Computed values

(110) Li$_2$PdGa surface in F$\bar{4}$3m, No. 216, 10.6 Å film by GGA-PBE => near-Fermi-level density of states (DOS, window half-width ≈ 0.2 eV) 0.368 states/eV per atom
In3AlP2Sb2 in R3m, neutral In-on-P antisite (next to 3 Al and 1 In), 32-atom cell by GGA-PBE => calculated occupied-unoccupied gap 0.000 eV
CsYHgSe3 in Cmcm by vdW-DF-cx => effective mass of electrons 0.23 m0
(010) TiW$_7$ surface in Cmmm, No. 65, 8.9 Å film by EAM (force field) => surface energy γ 2.4 J/m²